Within r²SCAN, STO (SrTiO3) (P6_3/mmc) is found to have a r2SCAN band gap without spin-orbit coupling of 2.24 eV. When SrTiO3 (perovskite) is measured, the band gap is 3.2 eV (n-type anode, band-gap light photon energy).

Within r²SCAN, Rb3Bi2Cl9 (P321) is found to have a r2SCAN band gap without spin-orbit coupling of 3.51 eV.

Within r²SCAN, Rb3(CO3)F (R-3c) is found to have a r2SCAN band gap without spin-orbit coupling of 4.24 eV.

Within r²SCAN, C12H13NO3 (P2_1) is found to have a r2SCAN band gap without spin-orbit coupling of 4.05 eV.

Sr3TiNb4O15 (Pc) was studied in r²SCAN, where its r2SCAN band gap without spin-orbit coupling equals 2.68 eV.

Within r²SCAN, Na2Li3AuO4 (C2/m) is found to have a r2SCAN band gap without spin-orbit coupling of 2.46 eV.

Within r²SCAN, BaSrYNbO6 (P222) is found to have a r2SCAN band gap without spin-orbit coupling of 3.59 eV.

Within r²SCAN, C4H6CdO6 (P-1) is found to have a r2SCAN band gap without spin-orbit coupling of 3.16 eV.